| formula | symmetry | system | functional | remark | a$_{iso}$(⁷³Ge) [MHz] | ⁷³Ge dipolar hyperfine constant T (A∥ = a$_{iso}$ + 2T) [MHz] |
|---|---|---|---|---|---|---|
| germanium-I | - | single vacancy, at the measured lattice, charge -1, spin 1/2, about Cs symmetry, nucleus: Ge with 3 Ge at 2.51 to 2.53 Å, 3.35 Å from the atom with the most spin | PBEsol on HSE06 geometries | probably depends on the cell's size; sensitive to the k-mesh; rough, as it's sensitive to the k-mesh; the isotropic part lacks core polarization | -5.01 | -0.03 |
| anatase (titanium(IV) oxide) | - | Ge-for-Ti substitution, charge +1, spin 1/2, about Cs symmetry, nucleus: Ge with 6 O at 1.83 to 1.97 Å, part of the defect, 1.97 Å from the atom with the most spin | HSE | the isotropic part lacks core polarization | 6.92 | 0.24 |
| α-quartz GeO2 | P3121 | vacancy of O next to interstitial H, charge 0, spin 1/2, about C1 symmetry, nucleus: Ge with 3 O at 1.78 to 2.17 Å, 2.78 Å from the atom with the most spin | r2SCAN on HSE06 geometries | this charge is never the stable one; the isotropic part lacks core polarization | -613 | -3.06 |
| zinc-blende SiGe | - | vacancy on the Ge sublattice, an ordered alloy, charge -3, spin 1/2, about C2v symmetry, nucleus: Ge with 4 Si at 2.40 to 2.47 Å, 2.47 Å from the atom with the most spin, mean of 4 alike | DD-PBE0 on HSE06 geometries | a lower, rearranged state exists; the state is in doubt; the isotropic part lacks core polarization | -3.20 | -0.36 |